[DFT (r2SCAN)] tetragonal Ag2SrAs2 (space group #139): computed E_gap = 0.00 eV